Compound  Symmetry  Functional  Remark  Result  expt.
Cr2SiOSe4  P3m1  r2SCAN+rVV10  -  formation energy -1.14 eV/atom  -
Co5Si3  P63/mcm  r2SCAN  -  calculated band gap 0.00 eV  -
VCu2Au  P4/nmm  r2SCAN  -  volume 13.6 Å³/atom  -
Ta4Mn5CoAl2(11-2) slab  C2/m  r2SCAN  -  surface energy 2.68 J/m2  -
Zn2ZrO4  Pmn21  r2SCAN  -  formation energy -2.50 eV/atom  -
BiMoSbSe5  P1  r2SCAN+rVV10  -  formation energy -0.45 eV/atom  -
Co2IrO4  Imma  r2SCAN+U  -  volume 11.1 Å³/atom  -
MnFeGa2  P-1  r2SCAN  -  largest atomic moment 3.88 μB; magnetisation 1.05 T; size of the spin polarisation at Fermi level 28 %; lead of parallel spins over the best other order 11 meV per magnetic atom  -
Mn3InAl5  P4/nmm  r2SCAN  -  formation energy -0.21 eV/atom  -
ZnGa2Se4  P21/m  the Wannier-Mott model (on r2SCAN's masses and permittivity)  by the Wannier-Mott model  calculated binding energy of the exciton that the optical gap counts 0.07 eV  -
Li2Zn3P2H2  P21  r2SCAN  -  volume 14.9 Å³/atom  -
SrSn4  R-3m  r2SCAN  -  bulk modulus 40 GPa  -
Cs2Ba2Te3  I4/mmm  r2SCAN  -  magnetic moment 0.00 μB/atom  -
Li2BeF4  Fd-3m  diffusion Monte Carlo on cohesion (with LDA's fixed nodes, against r2SCAN+rVV10)  -  correction by diffusion Monte Carlo to the cohesive energy -0.10 eV per atom  -
CrSbF10  P21/c  r2SCAN+U+rVV10  -  calculated band gap 1.15 eV  -
Ca4IrAlSi2  I4/mcm  r2SCAN  -  excess of the states just below the Fermi level over those just above -29 %; density of states on the side that has fewer 0.25 per eV per atom  -
Rb3YNb2O8  P-3m1  r2SCAN  -  density 4.17 g/cm³; energy above competing phases -4 meV/atom; cohesive energy 5.82 eV/atom  -
KBaAuTe  P4/nmm  HSE06  -  calculated band gap 2.03 eV  -
RuRhInSb4  Pm  r2SCAN+rVV10  -  magnetic moment 0.00 μB/atom  -
NaSrMgBiSe  P4/nmm  HSE06  -  calculated least direct gap 1.38 eV  -
MnFeB(1-11) slab  C2/m  r2SCAN  -  surface energy 2.72 J/m2  -
TiWMn2  Fm-3m  r2SCAN  -  formation energy -0.08 eV/atom  -
NiSi2Sb  P4/nmm  r2SCAN+rVV10  -  volume 16.5 Å³/atom  -
ZnGaAlO4  C2/m  r2SCAN  -  formation energy -2.45 eV/atom  -
CdI2-type GeS2  -  HSE06  -  calculated band gap 1.36 eV  GeS2 (phase not stated): band gap = 3.4 eV
GaAl2V3O12  C2  HSE06  -  calculated band gap 5.24 eV  -
AcBiThO6(101) slab  Imm2  r2SCAN  perhaps lowered by a distortion  surface energy 0.73 J/m2  -
LiCo3Fe7GeO16  R3m  r2SCAN+U  -  shear modulus 70 GPa; Young's modulus 184 GPa  -
KGaH4  Pnma  HSE06  -  calculated band gap 6.24 eV  -
Ga2CrO5  Cc  r2SCAN+U  -  density 5.77 g/cm³; energy above competing phases 54 meV/atom; states at Fermi level 0.05 per eV per atom  -
Sr3Tc4O12  Im-3m  r2SCAN  -  density 5.90 g/cm³; energy above competing phases 34 meV/atom; cohesive energy 5.62 eV/atom; states at Fermi level 0.44 per eV per atom  -
Ta3BC2(001) slab  I41/amd  r2SCAN  -  surface energy 1.57 J/m2  -